DFT results

Calculations on Cs2Ba2Te3 (I213) with r²SCAN+rVV10 yield a G-modulus of 15 GPa and a Young's modulus of elasticity of 37 GPa.
With r2SCAN meta-GGA, we obtain for monoclinic Ba4Ce4O11(O2) (#6) a hole self-trapping energy of 0.68 eV and a self-trapped hole level depth of 1.60 eV.
Calculations on cubic Ta4Co2C(111) surface (#227) with r2SCAN meta-GGA yield a surface formation energy of 2.90 J m-2.
Calculations on tetragonal FrLiAl4Sb2Te4(001) surface (#119) with band alignment in G0W0 (on r²SCAN's bands) yield a quasiparticle ionisation energy (IE) from G_0W_0 of 2.62 eV and a G0W0 electron affinity of the most stable surface of 0.38 eV.
Calculations on trigonal Ti2AgO (#164) with r2SCAN meta-GGA yield a G-modulus of 61 GPa and a Young's modulus of elasticity of 161 GPa.
With r2SCAN meta-GGA, we obtain for KHg4Ga5Se6S6 (P1) a net magnetic moment μ of 0.00 μB per atom.
With r2SCAN meta-GGA, we obtain for tetragonal LiMg11Zn4Te16 (#121) a net magnetic moment μ of 0.00 μB per atom.
Calculations on InGa2AlO6 (Pna21) with r²SCAN+rVV10 yield a density of states effective mass of holes mdh of 8.02 m₀, a smallest vertical gap to the next band up among states near the conduction band edge of 2.14 eV, an electron effective mass in the heaviest direction of 0.30 m₀, an energy separation to the next conduction band at the CBM of 2.40 eV, a hole effective mass in the lightest direction of 4.83 m₀ and a hole effective mass in the heaviest direction of 15.4 m₀.
Calculations on orthorhombic V2W3O14 (#59) with r2SCAN meta-GGA yield an electronic contribution to the dielectric constant from r2SCAN of 5.71.
With r2SCAN meta-GGA, we obtain for L12 LaPb3 (#221) a compression modulus of 52 GPa.
With r2SCAN meta-GGA, we obtain for tetragonal K4MgAl2SiO8 (#81) a net magnetic moment μ of 0.00 μB per atom.
With r²SCAN+rVV10, we obtain for tetragonal Sr3PbSe4 (#129) a density of 5.43 g/cm³ and a cohesion energy of 4.42 eV per atom.
Calculations on the (211) surface of Zr6AlGe (Fm-3m) with r2SCAN meta-GGA yield a surface formation energy of 1.82 J m-2.
Calculations on tetragonal Ho3Pt2(211) surface (#127) with r2SCAN meta-GGA yield an electron work function of 3.26 eV.
With r2SCAN meta-GGA, we obtain for trigonal CsZr9Se12 (#157) (NM calculation) a density of 5.31 g/cm³, a cohesion energy of 5.18 eV per atom and a density of states at the Fermi level of 0.508 per eV per atom.
Calculations on rhombohedral KAlTi2N4 (#166) with r²SCAN+rVV10 yield a compression modulus of 185 GPa.
Calculations on Ba3Sc4O9 (R-3) with r2SCAN meta-GGA yield a calculated band gap of 4.10 eV.
With r2SCAN meta-GGA, we obtain for monoclinic sodium niobate (#13) an area-averaged γ of the equilibrium crystal shape (ECS) of 0.49 J m-2, a largest {hkl} Wulff area fraction of 34 %, a flatness of the Wulff construction of 1.27, an elongation of the crystal's equilibrium form of 2.01, a particle sphericity from the Wulff construction of 0.84 and an energy of formation of a 5 nm nanocrystal of -2.624 eV per atom.
With r2SCAN meta-GGA, we obtain for rhombohedral Sc2Co3Ga(0001) surface (#166) an electron work function of 3.32 eV.
Calculations on monoclinic LiSrCaMg2AlN4 (#11) with r2SCAN meta-GGA yield a formation energy per atom of -1.04 eV per atom.
Calculations on monoclinic La17GdCu6O36 (#12) with r²SCAN+U yield a formation energy per atom of -3.02 eV per atom.
With the study of adsorption in HSE06+D4 (starting from r²SCAN+rVV10's structures), we obtain for orthorhombic BaHfSe3(101) surface (#62) an adsorption energy E_ads of CO calculated using HSE06 with the D4 dispersion correction of -0.39 eV.
With r2SCAN meta-GGA, we obtain for monoclinic Ba2Ca3O(O2)4 (#5) a G-modulus of 40 GPa and a Young's modulus of elasticity of 103 GPa.
With r²SCAN+rVV10, we obtain for tetragonal Ag2MnGaSe4 (#82) a G-modulus of 10 GPa and a Young's modulus of elasticity of 28 GPa.